Q: What does PBEsol give for the Cu solute atom at the (0001) surface of Ru (No. 194) (unreconstructed, B-type step (close-packed, triangular microfacet) on the vicinal (01-19) surface, mean terrace width 10.5 Å, alternating A and B steps, one Cu per 8.1 Å of step edge, Cu adatom at an fcc hollow site on the terrace)?
A: The Δz above the unrelaxed top layer of the terrace is 1.91 Å and the closest Cu-Ru contact is 2.51 Å.